Calculations on interstitial O near the SiO2/Si(110) interface (0.3 Å into the Si from interface 1, bonded to 3 Si at charge +2, bonded to 2 Si at charge 0) with TASK (remark: one site in one model; shallow levels aren't counted) yield a thermodynamically stable charge state across the entire band gap of Si of 0.00 e.
With DFT-r2SCAN, we obtain for a regular Si-Si bond with added 2 H near the interface of Si4O5N2 on Si(001) (1.0 Å into the Si from interface 1) (remark: one site in one model; shallow levels aren't counted) a thermodynamically stable charge state across the entire band gap of Si of 0.00 e.
With TASK, we obtain for nitrogen vacancy near the interface of silicon (111) with Si3N4 (3.6 Å into the amorphous Si3N4 from interface 2, at a site bonded to 3 Si) (remark: one site in one model; shallow levels aren't counted; includes a wider rearrangement of the stack; its rebonding leaves an atom further out short of a bond) a thermodynamically stable charge state across the entire band gap of Si of 1 e.
Calculations on an O vacancy with added 2 F near the interface of HfO2 on Si(001) (0.3 Å into the amorphous HfO2 from interface 1, the upper (001) face of Si against HfO2) with DFT-r2SCAN (remark: one site in one model; shallow levels aren't counted) yield a thermodynamically stable charge state across the entire band gap of Si of 0.00 e.
With DFT-HSE06, we obtain for a Si dangling bond (backed by two Si and one O) with added H near the interface of La-doped HfO2/SiO2 on Si(001) (0.4 Å into the Si from interface 4, the lower (001) face of Si against SiO2) (remark: one site in one model; shallow levels aren't counted; a lower structure may be missing) a thermodynamically stable charge state across the entire band gap of Si of 0.00 e.